DFT results

Formula, Symmetry, Theory, Electron effective mass m* [m₀]
Ga4B3P7, No. 8, GGA-PBEsol, 0.33
aluminum trichloride, No. 12, PBE+D3(BJ), 1.08